intermetallic CoNiPt2 (#187); AM05 (remark: doubtful: it includes the strain energy of another functional's geometry); heat of formation -0.01 eV per atom
hafnium gallium boride HfGaB4 (#71); DFT (PBEsol); heat of formation -0.29 eV per atom